Simulation summary

TiS2 in R-3m, No. 166, at 1 GPa by BEEF-vdW => DOS near E_F (about ±0.2 eV) 0.116 states/eV per atom
ZnIn2SiO4 in C2/m, No. 12 by DFT-PBEsol => DOS near E_F (about ±0.2 eV) 0.032 states/eV per atom
TiZr2Si2 in P4/mbm, No. 127 by optB86b-vdW => DOS near E_F (about ±0.2 eV) 1.011 states/eV per atom
CoMo in Pm-3m, No. 221 by MGGAC (remark: not the ground state) => DOS near E_F (about ±0.2 eV) 0.776 states/eV per atom, average Fermi velocity 5.156 10⁵ m/s, spin polarization P close to the Fermi level 16.89 %, largest local magnetic moment (spin contribution) 1.845 μ_B
InSn2Te4 in P2/m, No. 10 by DFT (r2SCAN) => DOS near E_F (about ±0.2 eV) 0.349 states/eV per atom, G_VRH 19.78 GPa, VRH-averaged elastic modulus E 49.92 GPa, Hill-averaged Poisson ratio 0.262, polycrystalline longitudinal sound velocity 3.146 km/s, v_t (polycrystal) 1.787 km/s
Fe7Co in Fm-3m, No. 225, on the lattice of CoCu7 by MS1 (remark: doubtful: the cells may be in different spin or electronic states, so their differences needn't come from the stated change) => DOS near E_F (about ±0.2 eV) 1.028 states/eV per atom, spin polarization P close to the Fermi level -74.83 %, largest local magnetic moment (spin contribution) 2.659 μ_B
Ru7Ti in Fm-3m, No. 225 by SOGGA => DOS near E_F (about ±0.2 eV) 1.053 states/eV per atom
CuCoRu2W4 in Amm2, No. 38 by DFT-PBEsol => DOS near E_F (about ±0.2 eV) 0.699 states/eV per atom